Computed values

[r²SCAN] 4H-SiC [P63mc, hexagonal], fluorine–gallium complex (F_C–Ga_Si), charge-state-specific ground-state geometry (remark: not checked against measurements): relaxation volume in charge state 0 = 8.5 Å3, biaxial strain coefficient of the formation energy, (001) plane, tensile strain positive, charge state q = 0 = -72 meV/%, strain sensitivity of the defect formation energy under [100] uniaxial tensile stress, signed minimum over orientations (q = 0) = -68 meV/%, rate of change of the formation energy with uniaxial-stress tensile strain along [100], q = 0, highest value over orientations = 51 meV/%
[r²SCAN+rVV10] Ru(0001) with no preadsorbed species, band of the rock of CH3 bonded to three Ru (2 modes per cell) at the reacting site after the step NMe2* → NMe* + CH3* (earlier: NMe2 is adsorbed alone), 1.0 nm² surface cell (remark: not checked against measurements; the product may have lower forms): infrared intensity per cell for polarization perpendicular to the surface = 0.0 km/mol
[r²SCAN] amorphous mixed oxide of indium, gallium and zinc in the atomic proportions 1:4:1, O atom (bonded to 1 In and 2 Ga; 2.83 Å from the defect) at an O vacancy (charge 0; the missing O was bonded to 3 Ga; nearest metals Ga at 1.4 Å, Ga at 1.7 Å, Ga at 2.4 Å, Ga at 3.5 Å and In at 3.6 Å) (remark: such values missed their lab check; a learned potential made the glass): C_Q (e²qQ/h) of ¹⁷O = 4.46 MHz, electric field gradient asymmetry parameter = 0.32
[RPBE ΔSCF on r²SCAN+rVV10 geometries] clean TiN(100) surface, Cl atom (in AlCl2; bonded to Al, and to Ti of the surface; one of 2 alike) of the adsorbed product of the step AlCl3 → AlCl2* + Cl*, 0.86 nm⁻² coverage (remark: its lab check passed, but had no case like this; the product may have lower forms): Cl 2p3/2 binding energy (referenced to the Fermi level, calibrated to one measured line) = 199.43 eV
[GGA-PBEsol] hydroxylated α-cristobalite SiO2(101) (single silanols, 4.9 OH/nm²), band of the umbrella of CH3 bonded to Si (3 modes per cell) at the reacting site before the step O-SiMe3* + ZrCp(NMe2)3 → O-Zr(C5H5)(NMe2)2* + SiMe3(NMe2) (earlier: SiMe3(NMe2) binds at O-H and loses NMe2 as HNMe2), 1.6 nm² surface cell (remark: not checked against measurements; rough, from few k-points): I_IR per cell (in-plane, x + y) = 97 km/mol
[one-shot HSE06 on r²SCAN+rVV10 orbitals and geometries] free-standing (101) slab of tetragonal (P42/nmc) HfO2 with 5 cation layers, indices referred to a 3.6 × 3.6 × 5.2 Å cell, 4 O adsorbed as peroxide per 45 Å² surface cell on each side (remark: not checked against measurements; it may have no barrier to the lower form; only metastable; the k-mesh can miss a band edge): IP (average of both sides) = 8.62 eV, E_ea averaged over the two sides = 3.53 eV
[(RPA+rSE)@PBEsol//r²SCAN+rVV10] hydroxylated monoclinic ZrO2 (001) surface with 7.5 bridging OH/nm², after uptake of 0.9 HF/nm², reaction HF(g) → HF(surface, split or whole), 1.07 nm² supercell (remark: not checked against measurements; rSE may overbind here): mean differential reaction energy over the range from zero to this coverage = -1.55 eV
[DD-RSH-CAM] BiSbTe3 [P2/m], interstitial Mg, an ordered alloy (remark: a further charge may be stable; a lower state may be missing; this method missed its lab check): highest thermodynamically stable charge state = 2 e, q_min (lowest stable charge state) = 0.00 e
[r²SCAN+rVV10] S-covered (0.6 per nm²) rearranged C54-TiSi2(001), starting from the bare surface, 1.57 nm² supercell (remark: a rebuilt layer, which a real surface needn't reach; from a provisional projection): initial-state average ICOHP of the back bonds to Si left unbroken, for surface Ti that gains 1 added S neighbors = -1.97 eV, mean ICOHP of the intact Ti–Si back bonds after modification, for surface Ti bonded to 1 added S = -2.01 eV
[r²SCAN] amorphous mixed oxide of indium, gallium and zinc in the atomic proportions 5:1:6, In atom (neighbours O at 2.11, 2.11, 2.12, 2.18 and 2.18 Å; nearest metal Zn at 3.02 Å; 2.19 Å from the defect) at an O vacancy (charge +2; the missing O was bonded to 2 In and 2 Zn; nearest metals Zn at 2.1 Å, In at 2.2 Å, In at 2.3 Å, Zn at 2.4 Å and Zn at 3.2 Å) (remark: not checked against measurements; a learned potential made the glass; without the cell's charged background, about 0.2 eV higher per unit of positive charge; with the core hole its sign may differ): initial-state ΔBE(In 1s) vs. the In mean in the defect-free film = 0.13 eV, initial-state In 1s core-level binding energy shift relative to the same atom in the defect-free structure = 0.57 eV
[harmonic transition-state theory on rev-vdW-DF2] N2H4* → NH2NH* + H* on Ir(111) precovered with 7.8 CO/nm², slab cell with a surface area of 1.03 nm² (remark: this method missed its lab check on clean surfaces' barriers; the layer rearranges into a higher form than its reference, and a lower one may exist; any barrier to entering the layer is left out): log₁₀ of the reaction probability per gas-surface collision at 300 °C, without blocking by the layer = 0.0
[r²SCAN] cubic BN (F-43m) with O on 3.12% of the N sites (2.7×10²¹ cm⁻³), periodic array of neutral dopants, at the undoped r2SCAN lattice (remark: not checked against measurements): average linear lattice strain if the cell were allowed to relax = 0.101 %, fractional lattice constant change divided by dopant number density = 0.38 Å3, computed band gap change due to dopant-induced lattice strain alone = -0.004 eV
[GGA-PBEsol] a (101) superlattice of rutile TiO2 and GeO2, 1 and 3 cation planes in turn, stress-free, space group P21/c, the ideal rutile cell's axes (remark: not checked against measurements): cell parameter a = 4.457 Å, b lattice parameter = 4.458 Å, length of lattice vector c = 2.915 Å, unit-cell volume per formula unit (V/Z) = 28.96 Å3, greatest deviation of any interaxial angle from 90° = 0.2 degrees
[LAK on r²SCAN geometries] amorphous mixed oxide of indium, gallium and zinc in the atomic proportions 1:2:1, O atom (bonded to 2 In and 1 Zn; 3.40 Å from the defect) at an O vacancy (charge +2; the missing O was bonded to 2 In and 1 Ga; nearest metals Ga at 2.4 Å, In at 2.4 Å, In at 2.4 Å, Zn at 3.0 Å and In at 3.6 Å) (remark: such values missed their lab check; a learned potential made the glass): C_Q (e²qQ/h) of ¹⁷O = -4.63 MHz
[HSE06+D3(BJ)] a regular Al-Sn bond near the interface of amorphous Al2O3 on SnO(001), 0.7 Å into the SnO from interface 1, total charge +1, reaction: Al-H-Sn → Al-Sn + H on a nearby anion (remark: one path at one site in one model; not checked against measurements): forward energy barrier = 0.54 eV, energy of the transition state relative to the final state = 1.67 eV, E_FS − E_IS = -1.13 eV
[optB88-vdW//rev-vdW-DF2] the reaction CH2CHC* → CHCHC* + H* on Al/Cu-terminated η2-CuAl(001) (axes b < c < a) (remark: not checked against measurements): reaction energy with each species adsorbed separately = 0.49 eV
[r²SCAN+rVV10//rev-vdW-DF2] the reaction Hf(N(CH3)2)4(g) + 1/3 Si3H8(g) → HfSi(s) + 4 CH3NCH2(g) + 10/3 H2(g) (remark: this method missed its lab check, putting depositions too far uphill): ZPE-uncorrected reaction energy (electronic energies only) = 5.34 eV, reaction free energy at 200 °C with each gas at 1 bar = 0.87 eV, reaction free energy at 300 °C with each gas at 1 bar = 0.09 eV, reaction free energy at 400 °C with each gas at 1 bar = -0.70 eV
[r²SCAN ΔSCF on r²SCAN+rVV10 geometries] hydroxylated anatase TiO2 (001) facet with 4.7 singly coordinated OH groups per nm², O atom (in C4H9O; bonded to C, and to Ti of the surface; accepting an H bond from O) of the adsorbed product of the step OH* + tBuOH → OtBu* + H2O, 0.78 nm⁻² coverage (remark: the real surface's full reconstruction is left out; the product may have lower forms): E_B(O 1s) (adsorbate-free surface E_vac = 0, calibrated to one experimental line) = 536.55 eV, O 1s BE shift from the substrate signal = 0.89 eV, initial-state O 1s chemical shift referenced to the substrate signal = 0.22 eV, O 1s core-level shift from the substrate line (final-state part only) = 0.67 eV
[r²SCAN ΔSCF on r²SCAN+rVV10 geometries] β-Si3N4(0001) with 6.0 NH2 and 6.0 NH per nm², C atom (in a molecule with no bond to the surface; bonded to 2 O and C) of intact adsorbed EtCOOH, coverage 0.67 per nm² (remark: its lab check passed, but had no case like this; less sure, as electrons probably drifted into a level that the hole pulls down): E_B(C 1s) (adsorbate-free surface E_vac = 0, calibrated to one experimental line) = 292.69 eV
[r²SCAN] a-InGaZnO4 model prepared by cooling at 3 K/ps, O atom (bonded to 1 In, 1 Ga and 1 Zn; 2.60 Å from the defect) at an O vacancy holding one H (charge +1; as H on metal; the missing O was bonded to 1 In, 1 Ga and 1 Zn; nearest metals Zn at 1.8 Å, In at 2.0 Å, Ga at 2.5 Å, Ga at 3.3 Å and In at 3.7 Å) (remark: such values missed their lab check; a learned potential made the glass): C_Q (e²qQ/h) of ¹⁷O = 3.51 MHz, electric field gradient asymmetry parameter = 0.69
[PBEsol on HSE06 geometries] tetragonal SrTiO3 [I4/mcm], Cr on Ti's site, charge +1, spin 1/2, about C1 symmetry, nucleus: Ti with 6 O at 1.83 to 2.09 Å, 3.94 Å from the atom with the most spin (remark: hardly checked against measurements for such a metal; some of the distortion may be the host's own): A_iso(⁴⁷Ti) = 0.69 MHz, ⁴⁷Ti anisotropic hyperfine coupling b (A∥ = a + 2b) = -0.10 MHz
[r²SCAN+rVV10 on rev-vdW-DF2 geometries] hydroxylated α-Al2O3(1-102) surface, 4.1 terminal OH groups and 4.1 bridging OH groups per nm², ordered monolayer of the silanetriol C10H7F17O3Si (O-H* + R-Si(OH)3 → O-Si(OH)2R* + H2O, R = 1H,1H,2H,2H-perfluorodecyl), packing density 2.74 molecules/nm², 2 per supercell (remark: this kind of calculation missed its lab check; such changes were mostly too negative; the silanes aren't cross-linked): change in work function after coating, taken as the vacuum-level step with band bending neglected = 0.95 eV
[HSE06 on r²SCAN+rVV10 geometries] Li substituting for Al at the 180° domain wall on (10-10) in wurtzite AlN, IDB* (zigzag) domain wall, total defect charge q = -2, one per 185 Å² of wall area, no bowing or kinks during wall motion (remark: not checked against measurements): clean-wall barrier for an equal wall area = 5.947 eV
[RPBE ΔSCF on r²SCAN+rVV10 geometries] θ-TaN(0001), with a full layer of NH in the places of the next N, Cl atom (in Cl3H2NTa; bonded to Ta; accepting 2 H bonds from N; one of 3 alike) of the adsorbed product of the step N-TaCl4* + NH2 → N-TaCl3(NH2)* + Cl (earlier: TaCl5 binds at N-H and loses Cl as HCl), 1.12 nm⁻² coverage (remark: its lab check passed, but had no case like this; an idealized termination; the slab is probably too thin, so it may be 0.4 eV off; the product may have lower forms): Cl 2p3/2 binding energy (referenced to the Fermi level, calibrated to one measured line) = 198.83 eV